Simulation summary

The neutral Ti self-interstitial in Ba$_{2}$Ti$_{2}$O$_{5}$ (P4/mmm) (36-atom cell, from the pure elements) was studied in optB88-vdW (remark: doubtful: it includes the strain energy of another functional's geometry), where its ΔE$_{f}$ equals 4.30 eV.